At the r²SCAN level, Pd<sub>3</sub>Pt<sub>2</sub>Ta<sub>2</sub> (space group C2/m, monoclinic) shows an absorption cross section per unit volume of a small sphere in water from 400 to 700 nm of 7.4 μm²/μm³ and an absorption cross section per unit volume of a small sphere in water from 700 to 1350 nm of 3.6 μm²/μm³.
According to r²SCAN, Ni8As2P (space group Immm) has an absorption cross section per unit volume of a small sphere in water from 400 to 700 nm of 19 μm²/μm³ and an absorption cross section per unit volume of a small sphere in water from 700 to 1350 nm of 4.5 μm²/μm³.